Task: estimate the r²SCAN+SOC result for Mg2Y3In in P-3m1.
Answer: electronic density of states near the Fermi level (within about 0.2 eV) 0.814 states/eV per atom

Q: What does PBEsol+SOC give for IrLiTe2 in #164?
A: The computed energy gap is 0.00 eV.

Task: estimate the PET-MAD-S 1.6 (machine-learned potential) result for B3NP2 in #44 (remark: without LO-TO splitting).
Answer: highest Γ-point phonon frequency 980 1/cm

Task: estimate the r²SCAN result for Al4As4GaInP2 in #8 ((100) in-plane biaxial strain of +3%).
Answer: mean atomic volume 23.9 A^3/atom

Task: estimate the r²SCAN result for BaCaN4 in #5 ((001) in-plane biaxial strain of -2%).
Answer: lowest zone-centre optic mode frequency (negative when imaginary) 122.9 1/cm

Q: What does r²SCAN+rVV10 give for NbNi2TiZn2 in #164?
A: The mean atomic volume is 13.2 A^3/atom.

Task: estimate the AM05 result for bismuth oxyselenide in #139 (strained +1.5% in shear between [001] and [110]).
Answer: computed energy gap 0.45 eV

Task: estimate the r²SCAN+rVV10 result for Ge3Si3Sn2 in #8.
Answer: reciprocal of the direction-averaged inverse hole effective mass 0.108 m0 and energy of mixing ΔE_mix (reference states: Ge5Si3 and Sn5Si3, both in space group Cm) 15.32 meV per atom